r2SCAN gives the point defect Se_As in Ag2ZnAsS4 (space group I-4) (1/4 substitution) (remark: doubtful: the cells may differ in a second way, such as a distortion that only some of them made, so their differences needn't come from the stated change) a substitution energy E_sub of 1.24 eV.
r2SCAN gives the point defect Zn_In (next to 4 Sb) in In5P2AsSb2 (space group F222) (1/15 substitution) a substitution energy E_sub of 0.36 eV.
r2SCAN gives the point defect Se_Te (site 2 of 3) in Sc5Te8 (space group C2/m) (1/16 substitution) a substitution energy E_sub of -0.75 eV.
HSE06 gives the point defect P_C in Hf3Zr2CN4 (space group I4mm) (1/5 substitution) a substitution energy E_sub of 1.71 eV.